ZrF4 (Ccce, no. 68), free-standing 2D crystal, 2-layer by rVV10 → conduction band minimum below the vacuum level 4.51 eV
scheelite-type CaMoO4 (I41/a), (001) surface, 5.7 Å film by hybrid DFT (HSE06) → conduction band minimum below the vacuum level 3.34 eV
Mg2SeI2 (P-3m1, no. 164), free-standing 2D crystal, number of layers: 1 by HSE06+D3 → conduction band minimum below the vacuum level 3.24 eV
VNbO4 (Pbcn, no. 60), (0 1 0) surface, film 17.2 angstroms in thickness by hybrid DFT (HSE06) (remark: doubtful: the cells may differ in a second way, such as a distortion that only some of them made, so their differences needn't come from the stated change) → conduction band minimum below the vacuum level 3.85 eV